Calculated properties

Q: What does PBE+D3 give for a (010) slab of InGa2Al2As5 [Cm] (d_slab = 8.2 Å)?
A: The electron affinity is 4.0 eV.

Task: estimate the PBE+D3(BJ) result for molybdenum-site bismuth (next to 6 Te) in MoSeTe [P-6m2] (substituted fraction x = 1/8).
Answer: lattice constant a 3.371 Å, lattice constant c 13.89 Å, mean distance from the doped site to its 6 nearest neighbours 3.058 Å and change in volume per atom 4.999 %